{"formula": "Cr3Si-type V3Ni", "xc": "PET-OMat-S (machine-learned potential)", "E_form [eV/atom]": -0.16}
{"formula": "V2FeAu", "sg": "P4/mmm, No. 123", "xc": "PET-OMat-S (machine-learned potential)", "remark": "without LO-TO splitting", "ω_max(Γ) [cm^-1]": 256}
{"formula": "Na2SO", "sg": "P31m", "case": "-1% biaxial strain in the (0001) plane", "xc": "GGA-PBE", "strain perpendicular to the (0001) plane [%]": 0.491}
{"formula": "GePH6F", "case": "2D form", "xc": "HSE06@PBE", "calculated electronic band gap [eV]": 5.73}
{"formula": "CuAu-ordered GaAs0.5Sb0.5", "xc": "HSE", "calculated electronic band gap [eV]": 0.18, "lab value": "GaAs0.5Sb0.5 (alloy, F-43m): band gap = 0.81 eV"}
{"formula": "ordered SnSe0.4Te0.6", "sg": "R-3m, No. 166", "case": "[0001] axis strained uniaxially by +2.4%", "xc": "LDA", "atomic volume [Å³ per atom]": 28.4}
{"formula": "Pt2Cu3Al5", "sg": "P4/mmm, No. 123", "case": "(001)-plane biaxial strain: -0.75%", "xc": "GGA-PBE", "atomic volume [Å³ per atom]": 13.9}
{"formula": "LiCaGa", "sg": "P-6m2, No. 187", "case": "(0001)-plane biaxial strain: -1.6%", "xc": "r²SCAN", "avg. in-plane stress (+ = tension) [GPa]": -1.383}
{"formula": "KScNb2O6", "sg": "P4/mmm", "xc": "GGA-PBE", "E_form [eV/atom]": -2.49}
{"formula": "MoSe2", "case": "2D form, cell parameters taken from MoS2", "xc": "HSE06@PBE", "EA [eV]": 3.43}
{"formula": "BiCr2FeO6", "sg": "R3, No. 146", "xc": "PBE+U", "maximum atom-resolved spin moment [Bohr magnetons]": 4.240}
{"formula": "cubic PbHfO3", "sg": "Pm-3m", "xc": "r²SCAN", "remark": "doubtful: it includes the strain energy of another functional's geometry", "E_form [eV/atom]": -2.85}
{"formula": "Gd3NbO7", "sg": "C2221", "xc": "PBE+U", "unit-cell parameter a [Å]": 7.718, "b-axis lattice constant [Å]": 10.72, "unit-cell parameter c [Å]": 7.588}
{"formula": "orthorhombic tridymite (SiO2)", "sg": "C2221, No. 20", "case": "(001)-plane biaxial strain: -2%", "xc": "PET-OMAD-S (machine-learned potential)", "softest optical mode frequency at q = 0 (negative if unstable) [cm^-1]": 42.69}
{"formula": "VSe2", "sg": "P-3m1, No. 164", "xc": "r²SCAN", "remark": "not the ground state; doubtful", "magnetization M [Bohr magnetons per atom]": 0.34}
{"formula": "Pt2CuAl", "sg": "I-4m2, No. 119", "case": "cell parameters taken from Ag2CuAl", "xc": "GGA-PBE", "calculated electronic band gap [eV]": 0.00}
{"formula": "RuGa2", "sg": "Fddd", "xc": "r²SCAN", "bulk modulus B0 [GPa]": 179}
{"formula": "Hf2ZrTiO8", "sg": "P-42m, No. 111", "case": "(001)-plane biaxial strain: -4.5%", "xc": "SevenNet-l3i5 (machine-learned potential)", "strain energy per atom [meV atom⁻¹]": 58.04, "avg. in-plane stress (+ = tension) [GPa]": -19.77}
{"formula": "PdAuSn8", "sg": "C222", "xc": "r²SCAN", "maximum first-shell bond length around palladium [Å]": 2.826}
{"formula": "ordered Sn1.5Ge1.5N4", "sg": "Pm, No. 6", "case": "(001)-plane biaxial strain: +3%", "xc": "GGA-PBEsol", "strain energy per atom [meV atom⁻¹]": 14.18, "avg. in-plane stress (+ = tension) [GPa]": 5.305}
{"formula": "ordered Hf0.5Ti0.5", "sg": "C2, No. 5", "xc": "GGA-PBEsol", "atomic volume [Å³ per atom]": 19.2}
{"formula": "Cu2SnS3", "sg": "Cc, No. 9", "case": "(001)-plane biaxial strain: -2%", "xc": "GGA-PBEsol", "strain energy per atom [meV atom⁻¹]": 7.297, "avg. in-plane stress (+ = tension) [GPa]": -2.844}
{"formula": "GaAl2N3", "sg": "P3m1, No. 156", "case": "+3% strain along the [0001] axis, no transverse cell relaxation", "xc": "GGA-PBEsol", "remark": "without LO-TO splitting", "ω_max(Γ) [cm^-1]": 733}
{"formula": "Sn2ZrS5Se", "sg": "P3m1, No. 156", "xc": "PBE+D3(BJ)", "mh* (harmonic average over directions) [m0]": 0.627}